- GaInNAs in No. 156, O-for-N substitution, ε$_{biaxial}$ = +2.4%, strain plane (0001) in the ordered-cell basis, doping level 1/9: PBEsol cell parameter a 3.692 Å, length of lattice vector c 6.490 Å, mean dopant–neighbour distance over the 4 closest atoms 2.312 Å, volumetric strain based on volume per atom 0.017 %
- K$_2$SnO$_3$ (potassium metastannate) in No. 62, neutral O vacancy defect (next to 1 Sn), 24-site supercell, all Δμ = 0 relative to the elemental phases: LDA E$_f$ 3.0 eV
- BaSrCa₂N₂Cl₂ in R3m, Te_{Cl} defect (next to 3 Ca and 3 Sr), 1 in 8: PBE total magnetization of the cell 1 Bohr magnetons, highest spin moment of any atom 0.169 Bohr magnetons
- PbGaAu$_2$Li$_4$ in No. 160, Sn-for-Pb substitution, sublattice concentration 1/4: r2SCAN (remark: doubtful: it includes the strain energy of another functional's geometry) substitution energy E$_{sub}$ -0.4 eV
- MoTaSe$_3$Te in No. 156, neutral Te-on-Se antisite defect (site 3 of 3), 24-site supercell, all Δμ = 0 relative to the elemental phases: rev-vdW-DF2 E$_f$ 0.5 eV
- rock-salt hafnium(III) nitride(001), 11.4 Å thick: PBEsol D(E) averaged from about 0.2 eV below to about 0.2 eV above E$_F$ 0.305 states/eV per atom
- SnHf$_2$S$_3$Se$_3$ in No. 8, sheet, 2L: PBE hole effective mass (harmonic mean over directions) 0.226 mₑ
- C40 tantalum digermanide(0001), 4.5 Å thick: r2SCAN (remark: doubtful: it includes the strain energy of another functional's geometry) surface energy γ 1.7 J/m2